Crystal; Symmetry; Functional; Calculated VBM–CBM gap [eV]
Ti5Fe; Cmmm; r2SCAN meta-GGA; 0.0
InAl3N2Sb2; Cmm2; HSE06 hybrid DFT; 0.0
NaLaIn2Cl6; R3; B3PW91; 5.1
Mn5Fe; Cmmm; HSE12s; 0.0
H2TeNF5; P21; DD-r2SCANH; 7.0
Hf3Rh2PdAl3; P-62m; HSE06 hybrid DFT; 0.0
NaCuCdS2; P3m1; DSH; 1.9
SrAuAl2Ge; I4mm; HSE06 hybrid DFT; 0.0